DFT results

With DFT-PBEsol, we obtain for SnPb3Se2Te2 [Pm] a volume of 30.8 Å³/atom.

With PET-OMat-S (machine-learned potential), we obtain for Ga2Al2PAs3 [Cm, No. 8] a volume of 22.9 Å³/atom.

With GFN1-xTB (tight binding), we obtain for InGa3Al2As6 [P3m1, No. 156] ((11-20) in-plane biaxial strain of -0.5%) a volume of 23.3 Å³/atom.

Calculations on WReS2Te2 [P-6m2, No. 187] with PBE+D3(BJ) yield a volume of 19.9 Å³/atom.

Calculations on Heusler MgNi2In ((001) in-plane biaxial strain of -0.75%) with optB88-vdW yield a volume of 14.6 Å³/atom.

Calculations on VW2N3 [R32, No. 155] with DFT (LDA) yield a volume of 9.4 Å³/atom.

Calculations on MoSeTe [R3m, No. 160] with r²SCAN+rVV10 yield a volume of 23.1 Å³/atom.

Calculations on TiNb2TaO8 [Pm, No. 6] with DFT-PBE yield a volume of 11.7 Å³/atom.